DFT results

| Crystal | Symmetry | System | Theory | Result |
|---|---|---|---|---|
| cubic NaH (sodium hydride) | Fm-3m | (001) in-plane biaxial strain of +2% | r²SCAN | calculated Eg 4.3 eV |
| orthorhombic FeCoB | Fmmm | - | PBEsol | lattice parameter a 4.127 angstrom; b 6.940 angstrom; cell parameter along the c axis 7.136 angstrom; density ρ 8.163 g cm⁻³; avg. NN distance rNN 2.105 angstrom; shortest bond length from Co to its first coordination sphere 2.109 angstrom |